First-principles data

- PdF2-type magnesium fluoride, at 10 gigapascals: PBEsol effective mass of electrons 0.50 m_0
- ZnSnMg2O4 (space group I4mm), at 6 gigapascals: AM05 effective mass of electrons 0.32 m_0
- strontium aluminum niobate (space group P4/mmm), lattice fixed to that of Sr2ScNbO6: PBEsol (remark: doubtful) effective mass of electrons 0.42 m_0
- α-PbO2-type titanium dioxide, ε_[010] = +1%, uniaxial: PBEsol effective mass of electrons 1.93 m_0; vs measured: unstrained TiO2 (anatase, I41/amd): electron mass = 1 m_e (approximate)
- ScYLa2O6 (space group P3m1): PBE effective mass of electrons 1.36 m_0
- KSe3Cl (space group R3m): LDA effective mass of electrons 1.17 m_0
- NbTaCs2O6 (space group P4/mmm): r2SCAN effective mass of electrons 0.45 m_0
- Zn3O2S (space group Imm2): LDA effective mass of electrons 0.15 m_0